Computed values

1:2 ordered perovskite Ba$_3$MgNb$_2$O$_9$, Ti$_\text{Nb}$ defect, 25% Ti by HSE06 => calculated energy gap between occupied and unoccupied states 0.000 eV
ordered Hf$_{0.75}$Zr$_{0.25}$S$_2$, 2D sheet by PBEsol (remark: doubtful) => electron effective mass m* 0.46 m_0
Al$_2$NP (R3m, #160), (11$\bar{2}$0) facet, 8.6 Å film by HSE06+D3(BJ) => calculated min. direct gap 1.801 eV
ordered WSe$_{1.25}$Te$_{0.75}$ (P3m1, #156), I$_\text{Se}$ defect (site 3 of 5), 20% I by LDA (remark: doubtful) => net spin magnetic moment per cell 0.098 μ_B, max. atomic spin moment m$_s$ 0.050 μ_B
ordered In$_{0.5}$Ga$_{0.5}$P$_{0.75}$As$_{0.25}$ (Cmm2, #35) by GFN1-xTB (tight binding) => atomic volume 24.2 A^3/atom
Y2O3 (R-3c), (0001) surface, 7.6 Å film by HSE06@PBE => calculated bandgap 4.13 eV [lab value: bulk Y2O3 (Ia-3): band gap = 5.6 eV (approximate)]
ScBiSb$_2$Te$_6$ (Cm, #8), 2D sheet, 2 layers by LDA => hole effective mass m$_h$* harmonically averaged over directions 0.885 m_0
SnGeO4 (Pmn21) by PBE+D3 => calculated maximum gap around the Fermi energy 0.515 eV, calculated energy gap between occupied and unoccupied states 0.515 eV